GaMoO₆Sn (P4₂nm, #102) by r²SCAN+U => Mo-site μ_spin magnitude (incl. SOC) 0.57 μ_B